Computed values

| Formula | Space group | Case | Theory | Remark | Result |
|---|---|---|---|---|---|
| amorphous 10:1:1 indium-gallium-zinc oxide | - | O atom (bonded to 4 In; 3.70 Å from the defect) at interstitial H (charge -1; as a hydroxyl; nearest metals In at 2.4 Å, In at 2.5 Å, In at 2.5 Å, In at 2.6 Å and In at 3.1 Å) | HSE06 on r2SCAN geometries | such values missed their lab check; a learned potential made the glass; it may ionize in a larger cell; metals trap two of the electrons, and in HSE06 such forms are almost never as stable as charge +1; includes a lasting rearrangement of the glass | quadrupole coupling C_Q of ¹⁷O 2.50 MHz |
| 3C-SiC | F-43m | Ti-for-C substitution | hybrid DFT (HSE06) | a lower state may be missing; this method missed its lab check | lowest stable charge 0.00 e |
| reaction of HBr with Ti(OH)3–OTi(OH)3 (model compound for TiO2) that cleaves the Ti–O linkage in aqueous solution | - | with 3 extra waters treated explicitly, 1 mol L⁻¹ preassembled etchant, metal first coordinates the incoming group | ωB97M-V/SMD//B3LYP-D4 | this method missed its lab check; includes the metal's uptake of water; the metal may hold too few waters; forms with a further bridge, which can be much lower, were left out | electronic energy of the reactant complex relative to the separated reactants -98.5 kJ/mol; electronic energy of the first transition state relative to the separated reactants (Ti-Br forms and H transfer) -26.4 kJ/mol; electronic energy of the intermediate relative to the separated reactants (with the bond whole and a new group other than water on the metal) -70.3 kJ/mol; electronic energy of the second transition state relative to the separated reactants (Ti-O breaks) -54.2 kJ/mol; electronic energy of the product complex relative to the separated reactants -57.0 kJ/mol |
| H/Si(110) surface, H-covered everywhere but the reaction site | - | reaction NH3(g) → NH2* + H* (dissociative adsorption) at two top atoms that surface each other across a trough (bare Si and bare Si), slab model with a 1.25 nm² lateral cell | HSE06-D3(BJ)//r2SCAN+rVV10 | not checked against measurements | adsorption energy before reaction (negative if bound) -1.69 eV; reaction energy (from the separated reactants to the product) -2.46 eV |